First-principles data

Calculations on ordered Zr0.25Ti0.75N(110) surface [P4/mmm] (10.8 Å thick film) with PBEsol yield a work function Φ of 2.71 eV.
Calculations on TiPtNiAl3(010) surface [Amm2] (3.9 Å thick film) with PBE yield a work function Φ of 3.96 eV.
With PBE, we obtain for a (10-10)-oriented film of RhBi (ca. 7 Å thick, outermost bismuth exchanged for tin) a work function Φ of 4.21 eV.
With HSE06, we obtain for a substitutional Si impurity at the Sb site (SiSb) in a sheet of BiSbTe3 (in-plane strain εxx = εyy = +0.8%, 25% Si) a work function Φ of 5.19 eV.
With PBEsol, we obtain for a (11-20)-oriented film of HfSe (ca. 9 Å thick, outermost selenium exchanged for tellurium) a work function Φ of 3.70 eV.
With PBEsol, we obtain for the (11-20) surface of AgCrS2 [R3m] (5.2 Å film) a work function Φ of 4.99 eV.
With PBE, we obtain for Ru2Ir(001) surface [C2/m] (12.5 Å thick film) a work function Φ of 5.04 eV.
Calculations on a substitutional S impurity at the P site (SP) in a sheet of AgBiPCl (in-plane strain εxx = εyy = +1%, 25% S) with BLYP (remark: doubtful) yield a work function Φ of 3.57 eV.
With PBE+D3(BJ), we obtain for a two-dimensional (2D) nanosheet of ZnGe2SiTe2 [R3m] (N = 2 layers) (remark: doubtful) a work function Φ of 5.63 eV.
Calculations on TaW3Mo(010) surface [Fmm2] (9.0 Å thick film) with r2SCAN yield a work function Φ of 4.77 eV.
Calculations on epsilon-FeSi(001) surface [P2_13] (11.1 Å thick film) with PBE (remark: doubtful) yield a work function Φ of 4.56 eV.
With LDA, we obtain for the (001) surface of beta-RuP4 [P-1] (4.7 Å film) (remark: doubtful) a work function Φ of 5.04 eV.
Calculations on C2Si(11-20) surface [P3m1] (4.4 Å thick film) with SCAN yield a work function Φ of 5.02 eV.
Calculations on TiFeS2(10-10) surface [P-3m1] (8.7 Å thick film) with vdW-DF2 (remark: doubtful) yield a work function Φ of 4.79 eV.
With r2SCAN, we obtain for Cu3Au-type PtCu3(111) surface (10.8 Å thick film) a work function Φ of 5.06 eV.
With PBE, we obtain for Zr3N2(0001) surface [R-3c] (10.5 Å thick film) a work function Φ of 4.41 eV.